First-principles data

Cd4S2TeSe [I-42m] by PET-OMat-S+D3(BJ) (machine-learned potential) -> transverse speed of sound in a polycrystal 1.607 km/s, elastic Debye temperature 177.3 K
KSb$_2$ [C2/m] by r2SCAN+D3(BJ) -> calculated widest gap near the Fermi level 0.480 eV, calculated gap between filled and empty levels 0.480 eV
Co$_2$CaAs$_2$ [I4/mmm], (1 0 1) surface plane, 7.5 Å thick by PBE -> work function 4.43 eV
zinc-blende Si$_{0.5}$Ge$_{0.5}$ [F-43m], (1 1 0) surface plane, H-terminated 5.9 Å slab by HSEsol -> ionization potential 5.14 eV